At the DFT (PBEsol) level, Sn4S6SeTe [R3m] (+3.6% shear strain between [11-20] and [0001]) shows a strain energy of 2.436 meV atom⁻¹ and a shearing stress of 0.868 GPa.